Calculated properties

With HISS + transition-state theory with r2SCAN prefactors, we obtain for interstitial Cl in a non-crystalline In-Ga-Zn mixed oxide (In:Ga:Zn = 2:1:2 by moles of metal) (per-site values, averaged) (remark: a learned potential made the glass; not checked against measurements; a lower hop is often missed; one hop doesn't show how mobile it is) a log₁₀(k/s⁻¹) for the lowest-barrier Cl hop to another site, q = -1, 100 °C of -6.5, a log₁₀(k/s⁻¹) for the lowest-barrier Cl hop to another site, q = -1, 250 °C of -0.9 and a log₁₀(k/s⁻¹) for the lowest-barrier Cl hop to another site, q = -1, 400 °C of 2.3. With HISS + transition-state theory with r2SCAN prefactors, we obtain for a-Ga-Zn-O (Ga:Zn = 5:1) containing an O_i defect (per-site values, averaged) (remark: a learned potential made the glass; not checked against measurements; it may sooner change its charge at most sites; a lower hop is often missed) a log10 k_hop, O-O bond passing to a different O pair via the lowest barrier, k in s⁻¹, q = 0, 100 °C of -10.6, a log10 k_hop, O-O bond passing to a different O pair via the lowest barrier, k in s⁻¹, q = 0, 250 °C of -3.8 and a log10 k_hop, O-O bond passing to a different O pair via the lowest barrier, k in s⁻¹, q = 0, 400 °C of 0.0. Calculations on an interstitial N2 molecule in amorphous Ga2O3 (mean over sites beside voids) with HISS + transition-state theory with r2SCAN prefactors (remark: a learned potential made the glass; not checked against measurements; a lower hop is often missed; one hop doesn't show how mobile it is) yield a log10 k for the minimum-barrier hop of N2 to a new site (k in s⁻¹), q = 0, at 100 °C of -28.3, a log10 k for the minimum-barrier hop of N2 to a new site (k in s⁻¹), q = 0, at 250 °C of -16.7 and a log10 k for the minimum-barrier hop of N2 to a new site (k in s⁻¹), q = 0, at 400 °C of -10.2. Calculations on interstitial O in a non-crystalline In-Ga-Zn mixed oxide (In:Ga:Zn = 1:4:1 by moles of metal) (per-site values, averaged) with HISS + transition-state theory with r2SCAN prefactors (remark: a learned potential made the glass; not checked against measurements; it may sooner change its charge at most sites; a lower hop is often missed) yield a log10 k_hop, O-O bond passing to a different O pair via the lowest barrier, k in s⁻¹, q = 0, 100 °C of -10.1, a log10 k_hop, O-O bond passing to a different O pair via the lowest barrier, k in s⁻¹, q = 0, 250 °C of -3.4 and a log10 k_hop, O-O bond passing to a different O pair via the lowest barrier, k in s⁻¹, q = 0, 400 °C of 0.2. Calculations on one H sitting in an O vacancy of amorphous Sn-Zn oxide having Sn:Zn = 1:2 (per-site values, averaged) with r2SCAN + transition-state theory (remark: a learned potential made the glass; not checked against measurements) yield a common logarithm of the jump frequency in s⁻¹, lowest-barrier step from H on a metal to a hydroxyl group, charge +1, 100 °C of 1.5, a common logarithm of the jump frequency in s⁻¹, lowest-barrier step from H on a metal to a hydroxyl group, charge +1, 250 °C of 4.8 and a common logarithm of the jump frequency in s⁻¹, lowest-barrier step from H on a metal to a hydroxyl group, charge +1, 400 °C of 6.7. Calculations on interstitial H in a non-crystalline Al-Sn-Zn mixed oxide (Al:Sn:Zn = 1:2:4 by moles of metal) (per-site values, averaged) with r2SCAN + transition-state theory (remark: a learned potential made the glass; not checked against measurements; in r2SCAN it would probably ionise first at some sites; leaves out hops that are too fast for the theory, which lowers the mean) yield a common logarithm of the jump frequency in s⁻¹ for the lowest-barrier H migration step among metal cations, charge state -1, at 100 °C of 3.2, a common logarithm of the jump frequency in s⁻¹ for the lowest-barrier H migration step among metal cations, charge state -1, at 250 °C of 6.0 and a common logarithm of the jump frequency in s⁻¹ for the lowest-barrier H migration step among metal cations, charge state -1, at 400 °C of 7.6. Calculations on molecular N2 at an interstitial site in a-InGaZnO4 generated with a cooling rate of 270 K/ps (mean over sites next to voids) with HSE06 + transition-state theory with r2SCAN prefactors (remark: a learned potential made the glass; not checked against measurements; a lower hop is often missed; one hop doesn't show how mobile it is) yield a log10 k for the minimum-barrier hop of N2 to a new site (k in s⁻¹), q = 0, at 100 °C of -13.9, a log10 k for the minimum-barrier hop of N2 to a new site (k in s⁻¹), q = 0, at 250 °C of -6.4 and a log10 k for the minimum-barrier hop of N2 to a new site (k in s⁻¹), q = 0, at 400 °C of -2.3. Calculations on a-In-Sn-O (In:Sn = 1:1) containing an H_i defect (per-site values, averaged) with DD-PBE0 + transition-state theory with r2SCAN prefactors (remark: a learned potential made the glass; not checked against measurements; in r2SCAN it would probably ionise first at some sites; a larger cell would probably lower r2SCAN's barrier at some sites) yield a common logarithm of the jump frequency in s⁻¹ for the lowest-barrier H migration step among metal cations, charge state -1, at 100 °C of 2.3, a common logarithm of the jump frequency in s⁻¹ for the lowest-barrier H migration step among metal cations, charge state -1, at 250 °C of 5.4 and a common logarithm of the jump frequency in s⁻¹ for the lowest-barrier H migration step among metal cations, charge state -1, at 400 °C of 7.2. Calculations on an O vacancy in amorphous In-Si oxide (In:Si = 5:1) (mean over sites) with r2SCAN + transition-state theory (remark: a learned potential made the glass; not checked against measurements) yield a log10(k/s⁻¹) for the lowest-barrier vacancy jump at 100 °C, q = +2 of 4.0, a log10(k/s⁻¹) for the lowest-barrier vacancy jump at 250 °C, q = +2 of 6.6 and a log10(k/s⁻¹) for the lowest-barrier vacancy jump at 400 °C, q = +2 of 8.1. Calculations on a V_O+2H complex in a-InZnO (In:Zn = 2:1) (per-site values, averaged) with HISS + transition-state theory with r2SCAN prefactors (remark: a learned potential made the glass; not checked against measurements; in r2SCAN it would probably ionise first at some sites) yield a common logarithm of the jump frequency in s⁻¹ for the lowest-barrier H migration step among metal cations, charge state 0, at 100 °C of -0.2. With r2SCAN + transition-state theory, we obtain for an interstitial N2 molecule in amorphous In-Ga-Zn oxide (In:Ga:Zn = 3:1:2) (mean over sites beside voids) (remark: a learned potential made the glass; not checked against measurements; a lower hop is often missed; one hop doesn't show how mobile it is) a log10 k for the minimum-barrier hop of N2 to a new site (k in s⁻¹), q = 0, at 100 °C of -10.6, a log10 k for the minimum-barrier hop of N2 to a new site (k in s⁻¹), q = 0, at 250 °C of -4.0 and a log10 k for the minimum-barrier hop of N2 to a new site (k in s⁻¹), q = 0, at 400 °C of -0.4. With DD-PBE0 + transition-state theory with r2SCAN prefactors, we obtain for a-In-Ga-O (In:Ga = 1:2) containing an H_i defect (per-site values, averaged) (remark: a learned potential made the glass; not checked against measurements; leaves out hops that are too fast for the theory, which lowers the mean) a log10 of the proton hop rate (s⁻¹) to another O, lowest-barrier hop, charge state +1, 250 °C of 5.9 and a log10 of the proton hop rate (s⁻¹) to another O, lowest-barrier hop, charge state +1, 400 °C of 7.5. With HSE06 + transition-state theory with r2SCAN prefactors, we obtain for interstitial H in amorphous In-Sn-Zn oxide (In:Sn:Zn = 3:1:2) (mean over sites) (remark: a learned potential made the glass; not checked against measurements; in r2SCAN it would probably ionise first at some sites; a larger cell would probably lower r2SCAN's barrier at some sites) a common logarithm of the jump frequency in s⁻¹ for the lowest-barrier H migration step among metal cations, charge state -1, at 100 °C of 2.6 and a common logarithm of the jump frequency in s⁻¹ for the lowest-barrier H migration step among metal cations, charge state -1, at 250 °C of 5.6. With HSE06 + transition-state theory with r2SCAN prefactors, we obtain for one H sitting in an O vacancy of amorphous In-Sn oxide having In:Sn = 9:1 (per-site values, averaged) (remark: a learned potential made the glass; not checked against measurements; in r2SCAN it would probably ionise first at most sites) a common logarithm of the jump frequency in s⁻¹ for the lowest-barrier H migration step among metal cations, charge state +1, at 100 °C of -5.9, a common logarithm of the jump frequency in s⁻¹ for the lowest-barrier H migration step among metal cations, charge state +1, at 250 °C of -0.5 and a common logarithm of the jump frequency in s⁻¹ for the lowest-barrier H migration step among metal cations, charge state +1, at 400 °C of 2.5. Calculations on interstitial O in a non-crystalline In-Ga-Zn mixed oxide (In:Ga:Zn = 4:2:3 by moles of metal) (per-site values, averaged) with r2SCAN + transition-state theory (remark: a learned potential made the glass; not checked against measurements; it may sooner change its charge at some sites; a lower hop is often missed) yield a log10 of the lowest-barrier hop rate per second, charge -2, spare oxide ion moving on, at 100 °C of 4.5, a log10 of the lowest-barrier hop rate per second, charge -2, spare oxide ion moving on, at 250 °C of 6.9 and a log10 of the lowest-barrier hop rate per second, charge -2, spare oxide ion moving on, at 400 °C of 8.2. With HSE06 + transition-state theory with r2SCAN prefactors, we obtain for a-In-Ga-O (In:Ga = 2:1) containing an O_i defect (per-site values, averaged) (remark: a learned potential made the glass; not checked against measurements; it may sooner change its charge at some sites; a lower hop is often missed) a log10 of the lowest-barrier hop rate per second, charge -2, spare oxide ion moving on, at 100 °C of 2.2, a log10 of the lowest-barrier hop rate per second, charge -2, spare oxide ion moving on, at 250 °C of 5.4 and a log10 of the lowest-barrier hop rate per second, charge -2, spare oxide ion moving on, at 400 °C of 7.1.